Calculated properties

r²SCAN+rVV10 gives ethanol adsorbed on clean Pt(111) (not dissociated, surface concentration 0.94E14 cm-2) a min. d(O–Pt), adsorbate O to surface Pt of 2.28 angstrom, a largest change in C-O bond length on adsorption of 0.029 angstrom and a largest change in C-H bond length on adsorption of 0.011 angstrom.